At the r2SCAN+D3(BJ) level, Li2CaMgBr4Cl2 (P1) (remark: doubtful) shows an orientationally averaged effective hole mass (harmonic average) of 1.929 m₀.
At the rMS-RPBEl level, GaAl4PAs4 (Imm2) (at 1.5 GPa) shows a calculated minimum vertical band gap of 1.777 eV.
At the r²SCAN level, Al3AsGaN3 (Cm) shows an a of 12.33 Å, a unit-cell parameter b of 3.327 Å, a length of lattice vector c of 5.819 Å, a D_calc of 4.172 g/cm³, an average nearest-neighbour interatomic distance of 1.971 Å and a lattice angle β of the conventional cell of 116.8 degrees.
At the PBEsol level, Al4N3Sb (Pm) (remark: without LO-TO splitting) shows a top zone-centre optical mode of 786 cm-1.
At the PET-MAD-S 1.6 (machine-learned potential) level, Nb2Pt (I4/mcm) (+1.6% biaxial strain in the (001) plane) shows a volume of 18.1 Å3/atom.
According to PBEsol, BiP2SeY4 (P2/m) has a bulk modulus K of 80 GPa.
At the optB86b-vdW level, Fe2YZn (R3m) shows a calculated VBM–CBM gap of 0.00 eV.
At the PBEsol level, AgBa2Sr (P4mm) shows a near-Fermi-level density of states (DOS, window half-width ≈ 0.2 eV) of 1.005 states/eV per atom, an average electron speed at the Fermi level of 3.044 10⁵ m/s, a Voigt–Reuss–Hill shear modulus of 9.55 GPa, a Hill-averaged Young's modulus of 23.86 GPa, a C11 of 35.23 GPa and a C12 of 5.51 GPa.
According to HSE12, Pt2Mo-type Ni2V (-2.4% equibiaxial strain in (001)) has a near-Fermi-level density of states (DOS, window half-width ≈ 0.2 eV) of 0.480 states/eV per atom, an average electron speed at the Fermi level of 6.097 10⁵ m/s, an energy difference ΔE with respect to the unstrained lattice of 17.96 meV atom⁻¹ and an average in-plane stress (tensile positive) of -11.47 GPa.
According to SCAN+rVV10, gallium arsenide (P4_2/mnm) (+2.4% equibiaxial strain in (001)) (remark: doubtful: the cell isn't fully relaxed) has a calculated VBM–CBM gap of 0.49 eV. In the lab, unstrained GaAs (phase not stated) shows a band gap of 1.4 eV (direct, absorption edge).
According to r²SCAN, AgGa2LiSe4 (I-42m) (lattice fixed to that of LiAgGa2S4) has a wavenumber of the lowest-lying optical phonon at the Brillouin zone centre (negative if imaginary) of 30.67 cm-1, a mean clamped-ion dielectric constant of 6.458 and a zero-frequency electronic refractive index (directional average) of 2.541.
At the r²SCAN level, GaNSc3 (Pm-3m) shows an a of 4.369 Å, a D_calc of 4.353 g/cm³, an average nearest-neighbour interatomic distance of 2.365 Å and an average distance from Ga to its 12 nearest neighbors of 3.089 Å.